formula, system, theory, remark, mean position above E_v of the Ti d level in the conduction band [eV], lower edge of the resonant Ti d level in the CB with respect to the VBM [eV], Ti d-level top in the CB (relative to VBM) [eV], electron filling of the titanium d level resonant with the conduction band [%], Ti contribution to the Ti d-derived level in the conduction band [%]
heavily doped Si (Fd-3m) with Ti substituting for 0.781% of the host atoms (3.9×10²⁰ cm⁻³), "without spin-orbit coupling, periodic arrangement of neutral dopant atoms, undoped bulk r2SCAN cell dimensions", TASK on r2SCAN geometries, not checked against measurements, 1.49, 0.97, 2.21, 0.0, 53